BaLa2ZnO5 (#140), (101) slab by r2SCAN meta-GGA => surface formation energy 1.04 J/m^2
Mg2AsN3 (#36) by Boltzmann equation in r2SCAN => r2SCAN BTE coherent share of κ_lat at 300 K 0.62 %, lattice thermal conductivity anisotropy ratio κ_max/κ_min at 300 K (BTE, r2SCAN) 1.24, 300 K lattice thermal conductivity (LTC) in the lowest-κ direction from r2SCAN Boltzmann transport calculations 39.56 W/(m·K), mean phonon Γ/ω at 300 K (r2SCAN BTE) 0.62 %, r²SCAN-calculated mean κ_ph at 300 K 43.26 W/(m·K)
wurtzite magnesium monoxide by HSE06 hybrid DFT => net magnetic moment μ 0.00 μ_B/atom
InGeO3 (P-31m), bands: hse06, direction: fastest, kelvin: 300, field: 100, length: 50, height: 0.43 by ensemble Monte Carlo (on r2SCAN's valleys corrected by HSE06, with an input set by hand) (remark: with an input chosen by hand) => mean electron velocity over the first 50 nm of travel (E = 100 kV/cm) 1.59 10⁷ cm/s, longitudinal electron mobility (∥ E, Monte Carlo) 340 cm2/V·s